First-principles data

## TaCoNiAl in F-43m, (1,1) superlattice
PBEsol results
density of electronic states g(E) within roughly 0.4 eV on either side of the Fermi level: 0.880 states/eV per atom
arithmetic mean of the Voigt and Reuss shear moduli: 51.31 GPa
isotropic Young's modulus in the Voigt–Reuss–Hill (VRH) scheme: 142.8 GPa
maximum phonon frequency at Γ (simulation cell): 312.1 cm⁻¹
ν_VRH: 0.391
vL (polycrystal): 5.214 km/s

## La2FeRuAl6 in P4/mmm, (1,1) superlattice
PBEsol results
bulk elastic modulus: 95 GPa

## Zr4RuRh3 in Amm2
r²SCAN+D3(BJ) results
formation enthalpy: -0.8 eV atom⁻¹

## ScSbIn2O6 in R3, (1,1) superlattice
HSE06 results
atomic volume: 13 Å³/atom